First-principles data

| Formula | System | Functional | Si–N(leaving group) distance [Å] | new Si–O bond length [Å] | Angle between the newly formed bond and the leaving-group bond [degrees] |
|---|---|---|---|---|---|
| fifth intermediate in the aqueous cleavage of the Si-N bond of SiF3-NHSiF3 (a cluster model of silicon nitride) by HF2⁻ | 3 further explicit waters, etchant at 1 mol/L, associative path; at this point: adduct | B3LYP-D4/C-PCM | 2.039 | 1.774 | 88 |